[rev-vdW-DF2] MoO2Br adsorbed on Si-terminated Mo3Si(110): change in zero-point energy upon adsorption = 0.03 eV, q_Bader(ads) = -1.97 e, Δφ on adsorption at 1.35 nm² per adsorbate = 0.33 eV, highest harmonic wavenumber of the adsorbate = 640 cm^-1
[r2SCAN on HSE06 geometries] monoclinic HfO2 in P21/c, interstitial O, charge -1, spin 1/2, about C1 symmetry, nucleus: O with 2 O at 2.03 to 2.30 Å and 3 Hf at 2.10 to 2.35 Å, part of the defect and with the most spin (remark: this charge is never the stable one; in a test radical the isotropic part was over 25% off the all-electron value): ¹⁷O A_iso = -86.8 MHz, anisotropic ¹⁷O hyperfine coupling constant b (A∥ = a + 2b) = -94.0 MHz
[HSE06 on r2SCAN geometries] elemental silicon in Fd3̄m, ordered substitutional alloy with Ge occupying 1/2 of the Si sites, charge-neutral SiGe cell with F4̄3m symmetry, sheared on the (111) plane in the [112̄] direction, remaining stresses relaxed to zero (remark: not checked against measurements; a rough estimate, from a coarse k-mesh; earlier instabilities weren't tested): ideal shear strength (estimated at the r2SCAN peak strain) = 7.82 GPa
[r2SCAN+rVV10] a-Si₃N₄ slab terminated by NH₂ (4.3 nm⁻²) and NH (4.3 nm⁻²), reaction [CH3O3S]* + MoCl5 → Cl* + [CH3O3S]MoCl4 at a full inhibitor layer of methanesulfonic acid (bound by MeSO3H + NH2* → CH3SO3* + NH3; 3.4 per nm²), 1.16 nm² periodic slab model (remark: not checked against measurements; its edge-sharing tetrahedra may be unusually reactive; one patch of a glass that a learned potential made; the slab has a lower form): transition-state energy relative to the separated reactants = 1.43 eV, barrier height measured from the adsorbed state = 2.25 eV, reaction energy to the adsorbed products, relative to the separated reactants = -0.36 eV, E(separated products) − E(separated reactants) = 0.57 eV
[RPBE//rev-vdW-DF2] the reaction CHC(C)O* + O* → CC(C)O* + OH* on Mo(321) (remark: not checked against measurements): energy change of the surface reaction, each species adsorbed on its own = 0.65 eV
[r2SCAN+rVV10] perovskite SrHfO3 with 1 Y for Hf and 1 Ta for Hf in 8 formula units, lowest arrangement found, stress-free, space group P-1, pseudocubic axes a ≤ b ≤ c (remark: not checked against measurements): cell parameter a = 4.081 Å, lattice parameter b = 4.086 Å, cell length c = 4.093 Å, formula-unit volume = 68.26 Å^3, average bond angle at the anions bridging octahedra = 156.6 °, largest departure of a unit-cell angle from 90° = 0.3 °
[r2SCAN+rVV10] HfCp2Me2 adsorbed on bare θ-TaN(0001), ending in Ta, molecular adsorption, coverage 1.12 nm⁻² (remark: partly dissociated, with a bond stretched by over 18%; the surface is metastable, as it has a lower form; at best metastable, as a reacted form is lower in r2SCAN+rVV10): distortion energy of the surface on adsorption = 0.14 eV, adsorbate strain energy (distortion/interaction analysis) = 4.79 eV, interaction energy between the distorted adsorbate and distorted surface = -8.04 eV, adsorption energy contribution from nonlocal vdW correlation = -0.94 eV
[r2SCAN+rVV10] adsorbed gold cluster of 3 atoms on graphene, most stable 3D or vertical isomer: closest Au···Au contact within the cluster = 2.59 Å, shortest interatomic distance to C in the surface = 2.29 Å, sum of the Bader charges of the cluster atoms = -0.05 e, Σm_Hirshfeld over the cluster atoms (spin only) = 0.8 μ_B, metal–support adhesion energy of the whole cluster, with the free cluster held in its adsorbed shape (positive if bound) = 1.20 eV
[PBE0-D3(BJ)] gaseous AsH2(vinyl): interatomic distance between the central arsenic atom and the hydrogen atom of the ligand = 1.522 Å, interatomic distance between the central arsenic atom and the carbon atom of the ligand = 1.943 Å, IAO partial charge of the central As atom = 0.21 e, net atomic charge of the central arsenic atom by Bader partitioning = 0.86 e
[RPBE on rescaled rev-vdW-DF2 geometries] I in place of one Si atom 0.6 Å below the Co/Si-terminated CoSi(100) surface, I relaxes off the site (remark: the same calculation in rev-vdW-DF2 missed its lab check on pure metals): E_segr from a like site at 4.4 Å depth to this site (negative if exothermic) = -4.96 eV
[PBEsol at r2SCAN's lattice] 4H-carborundum, pair made of substitutional magnesium on the silicon site and substitutional nitrogen on the carbon site (Mg(Si)–N(C)), 4H polytype, charge -1, Cs symmetry, local vibrational mode: the 2nd highest of 2, in a phonon gap (remark: its lab check passed, but had no case like this): ν_harm = 703 cm^-1
[r2SCAN meta-GGA] non-polar orthorhombic (Pbcn) HfO2 with Sr on 3.12% of the cation sites and compensating vacancies on 1.56% of the O sites, clamped to the polar phase's (001) plane at -2% biaxial strain, in its own lowest orientation, one quasi-random Hf31SrO63 cell (remark: not checked against measurements): shortest cell edge in the pseudocubic setting = 4.935 Å, bpc (apc ≤ bpc ≤ cpc) = 5.154 Å, maximum pseudocubic lattice parameter = 5.743 Å
[r2SCAN meta-GGA] tantalum disilicide in P6₂22, vacancy-assisted nickel migration, replacing tantalum, paired with a vacancy on the Ta sublattice, rich limits from elemental solids or vacancy formation energy falling to zero, secondary compounds ignored (remark: this method missed its lab check; an upper bound; diffusion in real samples may be far faster): Ta-rich activation energy for diffusion via equilibrium vacancies = 8.53 eV, Si-rich activation energy for diffusion via equilibrium vacancies = 7.15 eV
[rev-vdW-DF2] 5-layer stack of BN in Ab Bc Ab Bc Ab stacking, atomic planes listed from the bottom, A/B/C for anions and a/b/c for cations (remark: not checked against measurements): lattice constant set equal to that of the freestanding monolayer = 2.509 Å, interlayer E_bind (per interface) = 21.32 meV/Å^2, out-of-plane potential difference (top minus bottom, in vacuum) = 0.0 mV, P_2D (out of plane, positive upward) = 0.000 pC/m
[r2SCAN+rVV10] polar orthorhombic ZrO₂ (space group Pca2_1) with 6.25% of the cations replaced by Y and 6.25% by Nb, (001)-oriented film, ε = -2% (biaxial), one Zr₂₈Y₂Nb₂O₆₄ special quasirandom structure, monodomain, x1 along the long cell axis, x3 along P referenced to fluorite (remark: not checked against measurements): piezoelectric strain coefficient d33,f of a clamped thin film, normal to the film plane = -2.63 pm/V
[ωB97X-D3(BJ)] transition state of the gas-phase abstraction Mo(PhEt)2 + H → Mo(cyclo[C(CHCH3)CHCHCHCHCH])(PhEt) + H2, doublet path; PhEt: ethylbenzene: distance between the C and H atoms of the bond being broken = 1.32 Å, Mayer bond order (MBO) of the C–H bond being broken = 0.50, H–H bond-forming distance = 0.97 Å, Mayer bond order of the forming H-H bond = 0.47
[rev-vdW-DF2] bulk solid Co(SiF₃)(CO)₄, molecular crystal, space group Cmce, 4 formula units per primitive cell: density = 2.067 g cm⁻³, smallest of the lattice parameters a, b and c = 8.075 Å, second-shortest cell length = 11.178 Å, length of the longest crystallographic axis = 18.231 Å
[HISS] Si dangling bond (backed by two Si and one O) with added F near the interface of HfO2/nitrided SiO2 on Si(001), interface 1 (SiO₂ on the upper Si(001) face), 0.4 Å into the Si (remark: one site in one model; the site was built around H, so may be tight; a lower structure may be missing; not checked against measurements): energy of the passivation reaction with respect to free F₂ molecules, for a Fermi level at the center of the Si bandgap (negative values exothermic) = -5.59 eV, ΔE_pass (from HF, 1/2 H₂ released, EF at Si midgap, negative if exothermic) = -2.55 eV
[DFT-LDA] polar orthorhombic (Pca21) HfO2 with Al on 6.25% of the cation sites and compensating vacancies on 1.56% of the O sites, (111) film at 0% biaxial strain, one quasi-random Hf30Al2O63 cell, uniform polarization reversal with oxygen crossing the cation planes, through Pbcm (remark: the same calculation in r2SCAN+rVV10 missed its lab check; real films switch at far lower fields): homogeneous-switching coercive field from the path's steepest slope, forward = 19.8 MV/cm, intrinsic coercive field from max. dE/dP along the path, backward switching = 18.5 MV/cm
[DD-PBE0 on HSE06 geometries] rutile titanium(IV) oxide in P4₂/mnm, oxygen vacancy (V(O)), charge +1, spin 1/2, about Cs symmetry, nucleus: Ti with 6 O at 1.91 to 1.99 Å, 3.51 Å from the atom with the most spin (remark: hardly checked against measurements for such a metal; the defect's images may have set the spin's place; much of the isotropic part may be the PAW potential's error; its structure isn't quite that of the measured centre; the orbital term is left out, and may be large): ⁴⁷Ti isotropic hyperfine coupling constant = -3.03 MHz
[r2SCAN+rVV10 with HSE06 band edges] 2H-molybdenum(IV) sulfide, substitutional chromium on the molybdenum site (Cr(Mo)) (remark: this method missed its lab check on levels): zero-phonon line for hole capture in charge state -1 = 1.10 eV, Franck-Condon shift dFC for capture of a hole by a center of charge -1 = 0.15 eV, ⟨ħω⟩ (h⁺ capture, initial q = -1) = 31 meV, S (Huang–Rhys, lower bound) for h⁺ capture at q = -1 = 4.8, classical hole capture barrier (q = -1) = 1.51 eV, emission FWHM at 300 K for hole capture in charge state -1 = 0.22 eV
[DFT (PBEsol)] Li₂PtSb in F4̄3m, r2SCAN-relaxed structure: average Fermi velocity = 8.66 ×10⁵ m/s
[r2SCAN+rVV10] Ru(0001) surface with a 1/4 ML p(2×2) oxygen adlayer in hcp hollow sites, S atom (bonded to H and C, and to Ru of the surface; donating an H bond to O) of intact adsorbed PhSH, at a coverage of 0.99/nm² (remark: at best metastable, as a reacted form is lower): bond length d(S-H) = 1.35 Å, bond length d(S-C) = 1.78 Å, S(adsorbate)-Ru(surface) bond distance = 2.40 Å, H···O distance of the donated hydrogen bond = 2.22 Å, Δz above the uppermost heavy atom of the adsorbate-free surface = 1.2 Å
[HSE06 on r2SCAN geometries] As-doped Ge (Fd-3m, 6.8×10²⁰ cm⁻³, 1.56 at.% substitutional As), periodically repeated neutral dopants, lattice constants fixed at the undoped r2SCAN values, no SOC, L-point conduction band edge (remark: not checked against measurements): doping-induced valence band edge shift (aligned at the host cores) = -0.064 eV, valence-band-edge spectral weight after doping = 99 %, As share of the VB edge = 1.3 %, CBM shift upon doping, with host-core alignment = -0.107 eV, CBM spectral weight = 97 %, arsenic character of the conduction band edge = 1.9 %
[PBEsol (partly with r2SCAN force constants) + T-matrix and Boltzmann transport] zinc-blende boron monophosphide, magnesium interstitial (Mgᵢ), net charge +2 per defect, number density 1 x 10^20/cm^3, scattering by free charge carriers excluded (remark: the same calculation in r2SCAN missed its lab check on dopants that give free carriers; from a small supercell, whose images affect the defect strongly): drop in κ_lat at T = 300 K = 51 %, additional thermal resistivity at 300 K = 2.1 m K/kW
[r2SCAN+rVV10] Sc-Ta co-doped Pbcn Hf₀.₅Zr₀.₅O₂ (12.5 cat.% Sc, 12.5 cat.% Ta), zero stress, one Hf₁₂Zr₁₂Sc₄Ta₄O₆₄ special quasirandom structure (SQS): Q_Bader(Sc), mean = 2.14 e, Q_Bader(Hf), mean = 2.73 e, Q_Bader(Zr), mean = 2.70 e, Q_Bader(Ta), mean = 3.05 e, Q_Bader(O), mean = -1.34 e
[optB88-vdW//PBE0-D3(BJ)] gas-phase reaction IrCl(CO)3 → IrCl(CO)2 + CO (remark: not checked against measurements): reaction enthalpy ΔrH at T = 298 K = 139.7 kJ/mol
[CCSD(T)//ωB97X-D3(BJ)] dissociative electron attachment to gas-phase C₂F₅Cl yielding F⁻ and CF₃CFCl, parent molecule: chloropentafluoroethane (remark: not checked against measurements): minimum energy thermochemically required for the reaction at 0 K = 1.63 eV
[r2SCAN-D4//ωB97X-D3(BJ)] gas-phase dissociative ionization e⁻ + SnMe(vinyl) → SnMe + C2H3⁺ + 2 e⁻ (remark: not checked against measurements): minimum energy thermochemically required for the reaction at 0 K = 11.33 eV
[r2SCAN meta-GGA] iridium in Fm3̄m, freestanding 0.63-nm-diameter nanowire oriented along the [110] direction, 6 atoms per unit cell (remark: this method missed its lab check on elements' work functions; the relaxation wasn't fully converged; magnetic here, unlike the bulk, perhaps spuriously): WF = 5.15 eV
[r2SCAN meta-GGA] Pt₂Al₃ in P3̄m1: a-axis lattice constant = 4.211 Å, unit cell dimension c = 5.193 Å; vs expt.: a = 4.209 Å (hexagonal)
[DD-r2SCAN] bixbyite In2O3 in Ia-3, Fe on In's site, in its lowest form at each charge (remark: not checked against measurements): trace of the relaxation volume tensor for q = +1, EF at the VBM = -7.5 Å^3, relaxation volume (charge state +1, electron reservoir at the CBM) = -1.8 Å^3